{"formula": "AlCuSc", "sg": "Amm2", "xc": "r2SCAN", "density [g/cm³]": 4.63, "energy above competing phases [meV/atom]": 47, "cohesive energy [eV/atom]": 4.28, "states at Fermi level [per eV per atom]": 0.70}